Calculated properties

A full inhibitor layer of tris(dimethylamino)(methyl)silane (bound by SiMe(NMe2)3 → SiC7H20N3* + ½ H2) on bare copper(111) (1.48 nm² cell, 2.0 molecules per nm²) was studied in RPBE//r2SCAN+rVV10 (remark: r2SCAN+rVV10 missed its lab check on layers' densities and losses; the full layer is unfavourable at 200 °C and 100 Pa; this layer may not form), where its reaction energy per molecule, averaged over the layer equals 1.82 eV and its adsorption reaction energy of the weakest-bound molecule in the layer (negative = exothermic) equals 2.40 eV.
Within HSE06-D3(BJ)//r2SCAN+rVV10, a full inhibitor layer of octylphosphonic acid (bound by OctPO3H2 + OH* → PC8H18O3* + H2O) on amorphous SiO2 with 4.1 OH per 100 Å² of surface (1.45 nm² cell, 4.1 molecules per nm²) (remark: r2SCAN+rVV10 missed its lab check on layers' densities and losses; one patch of a glass that a learned potential made; the slab has a lower form) is found to have a reaction energy per molecule, averaged over the layer of -0.93 eV and an adsorption reaction energy of the weakest-bound molecule in the layer (negative = exothermic) of -0.86 eV.
Within r2SCAN+rVV10, a full inhibitor layer of thiophene (bound by thiophene → C4H4S*) on bare molybdenum(110) (1.54 nm² cell, 2.6 molecules per nm²) (remark: this method missed its lab check on layers' densities and losses; a denser layer of further products may form) is found to have a reaction energy per molecule, averaged over the layer of -4.40 eV and an adsorption reaction energy of the weakest-bound molecule in the layer (negative = exothermic) of -4.37 eV.
A full inhibitor layer of 2,2,6,6-tetramethyl-3,5-heptanedione (enol) (bound by Hthd + OH* → C11H19O2* + H2O) on amorphous HfO2 with 6.7 OH per 100 Å² of surface (1.19 nm² cell, 1.7 molecules per nm²) was studied in ωB97M-V//r2SCAN+rVV10 (remark: r2SCAN+rVV10 missed its lab check on layers' densities and losses; one patch of a glass that a learned potential made), where its reaction energy per molecule, averaged over the layer equals -1.05 eV and its adsorption reaction energy of the weakest-bound molecule in the layer (negative = exothermic) equals -1.09 eV.
A full inhibitor layer of aniline (bound by aniline → C6H6N* + ½ H2) on bare ruthenium(0001) (1.57 nm² cell, 1.9 molecules per nm²) was studied in rev-vdW-DF2//r2SCAN+rVV10 (remark: r2SCAN+rVV10 missed its lab check on layers' densities and losses), where its reaction energy per molecule, averaged over the layer equals -2.30 eV and its adsorption reaction energy of the weakest-bound molecule in the layer (negative = exothermic) equals -2.03 eV.
Within optB88-vdW//r2SCAN+rVV10, a full inhibitor layer of aniline (bound by aniline → C6H6N* + H*, opening a bond of the surface) on Si(100)-(2×1), with one OH and one H on each dimer, and every OH on the same side of the row (1.18 nm² cell, 2.5 molecules per nm²) (remark: r2SCAN+rVV10 missed its lab check on layers' densities and losses; this layer may not form) is found to have a reaction energy per molecule, averaged over the layer of -0.95 eV and an adsorption reaction energy of the weakest-bound molecule in the layer (negative = exothermic) of -0.79 eV.
Within RPBE//r2SCAN+rVV10, a full inhibitor layer of iodoethane (bound by EtI → C2H4* + I* + ½ H2) on bare tungsten(110) (1.48 nm² cell, 2.7 molecules per nm²) (remark: r2SCAN+rVV10 missed its lab check on layers' densities and losses; the first product reacted further) is found to have a reaction energy per molecule, averaged over the layer of -1.44 eV and an adsorption reaction energy of the weakest-bound molecule in the layer (negative = exothermic) of -0.93 eV.
A full inhibitor layer of butyltrihydroxysilane (bound by Si(nBu)(OH)3 + OH* → SiC4H11O3* + H2O) on amorphous Al2O3 with 7.2 OH per 100 Å² of surface (1.11 nm² cell, 3.6 molecules per nm²) was studied in ωB97M-V//r2SCAN+rVV10 (remark: r2SCAN+rVV10 missed its lab check on layers' densities and losses; one patch of a glass that a learned potential made; sensitive to the site; the slab has a lower form), where its reaction energy per molecule, averaged over the layer equals -1.16 eV and its adsorption reaction energy of the weakest-bound molecule in the layer (negative = exothermic) equals -1.30 eV.
A full inhibitor layer of butylphosphonic acid (bound by BuPO3H2 → PC4H10O3* + ½ H2) on bare TiN(100) surface (1.78 nm² cell, 5.6 molecules per nm²) was studied in r2SCAN+rVV10 (remark: this method missed its lab check on layers' densities and losses; its electronic state is in doubt), where its reaction energy per molecule, averaged over the layer equals -3.55 eV and its adsorption reaction energy of the weakest-bound molecule in the layer (negative = exothermic) equals -3.58 eV.
Within RPBE//r2SCAN+rVV10, a full inhibitor layer of aniline (bound by aniline → aniline*) on bare iridium(111) (1.59 nm² cell, 1.3 molecules per nm²) (remark: r2SCAN+rVV10 missed its lab check on layers' densities and losses; one more molecule would fit) is found to have a reaction energy per molecule, averaged over the layer of -0.05 eV and an adsorption reaction energy of the weakest-bound molecule in the layer (negative = exothermic) of 0.24 eV.
A full inhibitor layer of trimethoxy(propyl)silane (bound by Si(nPr)(OMe)3 + H* → SiC5H13O2* + CH4O) on β-phase Si3N4(0001) covered by 6.0 OH and 6.0 NH per nm² (1.50 nm² cell, 2.0 molecules per nm²) was studied in ωB97M-V//r2SCAN+rVV10 (remark: r2SCAN+rVV10 missed its lab check on layers' densities and losses; the slab has a lower form; this layer may not form), where its reaction energy per molecule, averaged over the layer equals -0.99 eV and its adsorption reaction energy of the weakest-bound molecule in the layer (negative = exothermic) equals -1.17 eV.
A full inhibitor layer of butanethiol (bound by BuSH + OH* → C4H9S* + H2O) on Cu2O(100) with 5.6 bridging OH per nm² (a model of copper's native oxide) (1.43 nm² cell, 5.6 molecules per nm²) was studied in r2SCAN+rVV10 (remark: this method missed its lab check on layers' densities and losses), where its reaction energy per molecule, averaged over the layer equals -1.31 eV and its adsorption reaction energy of the weakest-bound molecule in the layer (negative = exothermic) equals -1.48 eV.
Within RPBE//r2SCAN+rVV10, a full inhibitor layer of (dimethylamino)trimethylsilane (bound by SiMe3(NMe2) → SiC5H14N* + H*) on CoSi2(111) (bare, Si-Co-Si termination) (1.10 nm² cell, 2.7 molecules per nm²) (remark: r2SCAN+rVV10 missed its lab check on layers' densities and losses) is found to have a reaction energy per molecule, averaged over the layer of 0.80 eV and an adsorption reaction energy of the weakest-bound molecule in the layer (negative = exothermic) of 1.27 eV.
A full inhibitor layer of (dimethylamino)trimethylsilane (bound by SiMe3(NMe2) → SiC3H9* + C2H6N*) on clean (001) surface of C54-type TiSi2 (1.57 nm² cell, 1.3 molecules per nm²) was studied in optB88-vdW//r2SCAN+rVV10 (remark: r2SCAN+rVV10 missed its lab check on layers' densities and losses; its electronic state is in doubt; the slab has a lower form), where its reaction energy per molecule, averaged over the layer equals -1.33 eV and its adsorption reaction energy of the weakest-bound molecule in the layer (negative = exothermic) equals -1.41 eV.
Within HSE06-D3(BJ)//r2SCAN+rVV10, a full inhibitor layer of butylphosphonic acid (bound by BuPO3H2 → PC4H10O3* + H*) on wz-CoO(0001) with 5.7 bridging OH nm⁻², as a model of the native oxide on cobalt (1.40 nm² cell, 2.8 molecules per nm²) (remark: r2SCAN+rVV10 missed its lab check on layers' densities and losses; some protons have moved) is found to have a reaction energy per molecule, averaged over the layer of -3.27 eV.